{"formula": "Hg2PoTe", "sg": "Pbam", "case": "(100) surface", "xc": "r2SCAN+rVV10", "ionization potential [eV]": 4.69}
{"formula": "tetragonal MnTiTe2", "sg": "P4/mmm", "xc": "r2SCAN+rVV10", "crystal density [g/cm³]": 5.61, "signed distance to the hull of all other phases (positive above) [meV/atom]": 155, "cohesion energy [eV/atom]": 3.89, "DOS(EF) [per eV per atom]": 0.51}
{"formula": "WMn3Al4Si4", "sg": "P4/nmm", "case": "double counting: fixed, bands: pbesol, kelvin: 600", "xc": "PBEsol+DMFT at 600 K with a fixed double counting, paramagnetic", "band gap of the paramagnetic state from DMFT [eV]": 0.0, "mass renormalisation factor within DMFT": 1.03, "Sommerfeld parameter γ per f.u. in dynamical mean-field theory (DMFT) [mJ/(mol K²)]": 3.6, "DMFT persistent local moment [Bohr magnetons]": 0.07, "largest instantaneous local magnetic moment along one axis from DMFT [Bohr magnetons]": 1.77}
{"formula": "monoclinic SrLaMnSbO6", "sg": "Pc", "xc": "r2SCAN+U", "m_net per magnetic atom (spins free to rotate) [Bohr magnetons]": 0.00}
{"formula": "monoclinic YC3N5", "sg": "P2/m", "xc": "r2SCAN+rVV10", "enthalpy of formation [eV/atom]": -0.52}
{"formula": "perovskite BaZrS3", "sg": "Pnma", "xc": "r2SCAN", "crystal density [g/cm³]": 4.35, "signed distance to the hull of all other phases (positive above) [meV/atom]": -25, "cohesion energy [eV/atom]": 5.46}
{"formula": "hexagonal NaWN2", "sg": "P6_3/mmc", "xc": "r2SCAN", "density of W d states at the Fermi level [per eV per W atom]": 1}
{"formula": "Ti5V14O24", "sg": "P-3m1", "xc": "r2SCAN+U", "bulk modulus B [GPa]": 170}
{"formula": "orthorhombic LiGa2VN4", "sg": "Pmn2_1", "xc": "r2SCAN", "net magnetic moment μ [Bohr magnetons per atom]": 0.00}
{"formula": "cubic Co3Rh", "sg": "Fm-3m", "xc": "r2SCAN", "enthalpy of formation [eV/atom]": 0.03}
{"formula": "(102)-oriented tetragonal VCoAl2 surface", "sg": "P4/mmm", "xc": "r2SCAN", "vacuum work function [eV]": 4.74}
{"formula": "(110)-oriented cubic La3Fe4Sn13 surface", "sg": "Pm-3n", "xc": "r2SCAN", "specific surface energy [J m-2]": 0.67}
{"formula": "LiVO2", "sg": "C2/m", "xc": "r2SCAN+U", "computed band-gap energy [eV]": 1.01}
{"formula": "tetragonal Ti4FeCoRh4Sn4", "sg": "P-42m", "xc": "r2SCAN", "bulk modulus B [GPa]": 159}
{"formula": "triclinic Ta2NO7", "sg": "P-1", "xc": "r2SCAN+rVV10", "enthalpy of formation [eV/atom]": -2.22}
{"formula": "hexagonal Zn2PN3", "sg": "P6_3mc", "xc": "r2SCAN", "atomic volume [Å³ per atom]": 10.5}